Simulation summary

When neutral $\mathrm{Vac_{Au}}$ (next to 6 Ag and 7 Au) in Pt-Au-Ag compound PtAu$_8$Ag$_6$ (R-3) (30-atom supercell, referenced to the pure elements) is calculated with DFT-r2SCAN, the formation energy E$_f$ is 0.7 eV.
When a (10-10) film of Ni6Zn2Ge (about 12 Å thick (on the ordered crystal's own axes), with Pd for the outermost Ni) is calculated with DFT-PBEsol, the average DOS within approximately ±0.2 eV of the Fermi level is 0.718 states/eV per atom.
When the barium iron tin oxide Ba$_3$FeSn$_2$O$_9$ (P-3m1) is calculated with DFT-HSE06, the average DOS within approximately ±0.4 eV of the Fermi level is 0.080 states/eV per atom, the spin polarisation of the electronic states near the Fermi level is 98.86 % and the max. atomic spin moment m$_s$ is 3.776 μB.
We ran DFT (LDA) on TaNbMoS$_5$Se (P1) and found that its average DOS within approximately ±0.4 eV of the Fermi level is 0.613 states/eV per atom.
We ran SOGGA on the zirconium vanadium silicide Zr$_2$VSi$_2$ (P4/mbm) and found that its average DOS within approximately ±0.2 eV of the Fermi level is 0.587 states/eV per atom.
When $\mathrm{La_{Ca}}$ in Ca-Au-Al compound CaAu$_2$Al (P6$_3$/mmc) (1/8 substitution) is calculated with PET-OMAD-S (machine-learned potential), the substitution energy E$_{sub}$ is -0.2 eV.
When a (100)-oriented surface of indium bismuth telluride In$_3$BiTe$_4$ (I4/mmm) (15.6 Å thick film) is calculated with DFT-PBEsol, the specific surface energy is 0.3 J m⁻².
We ran SOGGA on the lanthanum palladium germanide LaPd$_3$Ge (Imma) and found that its calculated electronic band gap is 0.0 eV.
We ran DFT-r2SCAN on a neutral Rh interstitial in Lu4Rh7Ge6 (Im-3m) (34-atom cell, from the pure elements) and found that its formation energy E$_f$ is 2.6 eV.
When a (100)-oriented surface of Rh-Ga compound Rh$_3$Ga (Pmmn) (8.7 Å thick film) is calculated with DFT-PBEsol, the average DOS within approximately ±0.2 eV of the Fermi level is 1.160 states/eV per atom.
We ran PET-OMAD-S (machine-learned potential) on SrCaMg4Al4N8 (P1) and found that its polycrystalline shear modulus in the Voigt-Reuss-Hill approximation is 74.17 GPa, its VRH Young's modulus is 186.2 GPa, its highest Γ-point phonon frequency of the simulation cell is 766.3 cm-1, its excess enthalpy over a mechanical mixture of Cm CaMg$_2$Al$_2$N$_4$ and Cm SrMg$_2$Al$_2$N$_4$ is 2.863 meV per atom, its Poisson's ratio from the Hill-averaged bulk and shear moduli is 0.256 and its longitudinal wave velocity of the polycrystalline aggregate is 8.180 km s⁻¹.
When neutral $\mathrm{Vac_{Al}}$ (8-fold site) in Co-Ag-Al compound Co$_2$AgAl$_3$ (P4/mmm) (24-atom host supercell) is calculated with DFT-r2SCAN, the average outward displacement of the defect's nearest neighbors is -0.027 Å and the maximum change in position of a host atom is 0.078 Å.